Computed values

NbW2CN2 (space group Cm) / DFT (PBEsol) / lowest optical phonon at the zone centre (negative if imaginary): 179.7 cm⁻¹ / electron-phonon coupling constant λ: 0.434 / electrons' mean free path at 300 K: 8.192 nm
tungsten(V) oxytribromide (WOBr3) (space group C2/m), uniaxially strained by +2% along [100] / r2SCAN+rVV10 / lowest optical phonon at the zone centre (negative if imaginary): 32.24 cm⁻¹